Calculated properties

formula, space group, system, method, remark, result
amorphous oxide of In and Zn in the atomic ratio 1:2, -, "O atom (bonded to 2 In and 2 Zn; 3.07 Å from the defect) at an O vacancy holding one H (charge -1; as H on metal; the missing O was bonded to 2 In and 2 Zn; nearest metals Zn at 1.9 Å, Zn at 2.0 Å, In at 2.2 Å, In at 2.4 Å and Zn at 3.3 Å)", r²SCAN, "not checked against measurements; a learned potential made the glass; it may ionize in a larger cell; metals trap two of the electrons, and in HSE06 such forms are almost never as stable as charge +1; without the cell's charged background, about 0.2 eV higher per unit of positive charge; with the core hole its sign may differ", "O 1s binding energy shift in the initial-state approximation, relative to the O mean in the pristine film 0.18 eV; initial-state O 1s core-level shift (CLS) from the same atom's binding energy in the pristine structure 0.11 eV"
α-quartz SiO2, "P3221, no. 154", "N_O–P_Si, charge 0, atom: N with 1 P at 1.52 Å and 1 Si at 1.65 Å, part of the defect", HSE06 ΔSCF on r2SCAN geometries, such values missed their lab check, N 1s binding energy minus that of nitrogen substituting for oxygen in charge state -1 2.53 eV
β-Ga2O3, C2/m, "Pb on Ga's site, on the 4i site with 6 O neighbours at a mean 2.00 Å", HSE, a further charge may be stable; this method missed its lab check, highest stable charge q 1 e; minimum stable charge state -1 e
initially bare TiN(100) after substitution of 11.2 N/nm² by O, -, "removal of one surface atom as NO(g), in-plane supercell area: 0.71 nm2", rev-vdW-DF2//r2SCAN+rVV10, not checked against measurements; an upper bound; the slab may be too thin, "E_rem, lowest value among the sites found, any ligands sourced from the surface 9.54 eV"
bare Mo(110), -, "reaction MoCp2H2 → C10H11Mo* + H* (by C-H scission; MoCp2H2 = bis(cyclopentadienyl)dihydridomolybdenum) at a full inhibitor layer of butanethiol (bound by BuSH → C4H9S* + ½ H2; 5.9 per nm²), less one molecule per cell,, 1.54 nm² cell", optB88-vdW//r2SCAN+rVV10, "not checked against measurements; the inhibitors move aside, over an unknown barrier", ΔE_rxn (separated reactants → adsorbed products) 0.58 eV
Ru⁺ + OAc⁻ ion-pair channel in electron collisions with gas-phase Ru(OAc), -, -, PBE0-D3(BJ)//ωB97X-D3(BJ), not checked against measurements; an atom's spin-orbit lowering may be too small, thermochemical onset at 0 K 7.71 eV
*WHBr → *WH + *Br over W(110), -, -, harmonic transition-state theory on rev-vdW-DF2, this method missed its lab check on barriers, "log10 of the forward rate constant in s⁻¹ at 200 °C 8.2; log10 of the forward rate constant in s⁻¹ at 300 °C 9.0; log10 of the forward rate constant in s⁻¹ at 400 °C 9.5; log10 of the reverse rate constant in s⁻¹ at 300 °C, per site at unit coverages 11.0"
wurtzite AlN, -, "C_i, charge +3, spin 1/2, about C3v symmetry, nucleus: N with 4 Al at 1.83 to 1.91 Å, 3.41 Å from the atom with the most spin, mean of 3 alike", HSE, "this charge is never the stable one; a lower, rearranged state exists", Np↑ − Np↓ in the atom's PAW sphere 0.004 electrons